Simulation summary

amorphous InGaZnO4 of low density (4.75 g/cm³), Zn atom (neighbours O at 1.89, 1.90 and 1.97 Å; H at 1.84 Å; nearest metal Zn at 2.80 Å; 1.84 Å from the defect) at an O vacancy holding two H (charge +2; as one H on metal and a hydroxyl; the missing O was bonded to 1 In and 3 Zn; nearest metals Zn at 1.9 Å, In at 1.9 Å, Zn at 2.0 Å, Zn at 3.1 Å and Zn at 3.2 Å) by LAK on r2SCAN geometries (remark: such values missed their lab check; a learned potential made the glass) → nuclear quadrupole coupling constant C_Q of ⁶⁷Zn 30.4 MHz, asymmetry parameter η of the electric field gradient tensor 0.43